Simulation summary

[DFT-r2SCAN] (1 0 -2) Ag2 O4 Te1 surface [C2/c], O-terminated, with O, O and 2 O beneath: filled surface states above valence top = 0.29 eV, tensile surface stress averaged over directions = 0.4 N/m
[DFT-r2SCAN] (1 1 0) Al2 O7 Si2 surface [C2/c], terminated by O (out of SiO), with Si (out of SiO) and O beneath: filled surface states above valence top = 1.14 eV, empty surface states below conduction bottom = 0.44 eV, tensile surface stress averaged over directions = 0.8 N/m
[DFT-r2SCAN] (1 0 0) F1 Mg1 Sb1 Sr1 surface [P4/nmm], F1 Mg1 Sb1 Sr1-terminated, with F1 Mg1 Sb1 Sr1 beneath: filled surface states above valence top = 0.42 eV, tensile surface stress averaged over directions = -0.6 N/m
[r2SCAN+U] SrV(PO4)2 [C2/m], (001) surface, ending in half a plane of Sr over O: filled surface states above valence top = 0.10 eV, tensile surface stress averaged over directions = -0.7 N/m
[r2SCAN+rVV10] (1 1 0) C3H6MnN4O4 surface [Pca2_1], H-terminated, with H3O beneath: filled surface states above valence top = 0.16 eV, tensile surface stress averaged over directions = 0.7 N/m
[r2SCAN+rVV10] C12H16CuN4O4 [P21/c], (010) surface, ending in half a plane of H over H, H, H, O, CO, C, C2H3, C, N, CuC2H2N2, N, C, C2H3, C, CO, O, H, H, H, 2 H and H: filled surface states above valence top = 0.41 eV, tensile surface stress averaged over directions = 0.0 N/m
[DFT-r2SCAN] (1 0 1) Ba1 Ca1 O7 V2 surface [Pnma], terminated by 2 O, with Ca beneath: filled surface states above valence top = 1.22 eV, empty surface states below conduction bottom = 0.16 eV, tensile surface stress averaged over directions = -0.1 N/m
[DFT-r2SCAN] (3 0 -1) O6 Sc3 Y1 surface [P2_1/m], terminated by 2 O, with O beneath: filled surface states above valence top = 0.34 eV, tensile surface stress averaged over directions = 1.4 N/m
[DFT-r2SCAN] (1 0 0) O5 Sb1 V1 surface [C2/c], O-terminated, with O and VSbO beneath: filled surface states above valence top = 0.14 eV, tensile surface stress averaged over directions = 0.5 N/m
[DFT-r2SCAN] (0 1 0) Al1 O3 Y1 surface [Cmcm], terminated by 2 Al, with 2 O beneath: filled surface states above valence top = 0.20 eV, empty surface states below conduction bottom = 0.22 eV, tensile surface stress averaged over directions = 2.2 N/m
[DFT-r2SCAN] (0 1 0) double perovskite Sr2NdBiO6 surface, O-terminated, with O and SrO beneath (remark: 4f levels left out): filled surface states above valence top = 0.66 eV, empty surface states below conduction bottom = 0.27 eV, tensile surface stress averaged over directions = 0.3 N/m
[DFT-r2SCAN] (01-11) apatite-type Ba10(PO4)6S surface, O-terminated, with Ba, O, O, PO, Ba, O, Ba, O, P and BaO3 beneath: filled surface states above valence top = 0.22 eV, empty surface states below conduction bottom = 0.31 eV, tensile surface stress averaged over directions = 0.0 N/m